Computed values

With HSEsol+SOC, we obtain for the (110) face of tetragonal Ir2Sc3Mg in #123 (6.6 Å film) (remark: doubtful) an average DOS within approximately ±0.2 eV of the Fermi level of 0.684 states/eV per atom. Calculations on the (100) face of monoclinic CdSbSe2I in #12 (13.5 Å film) with r²SCAN yield an ionization potential (IP) of 5.53 eV.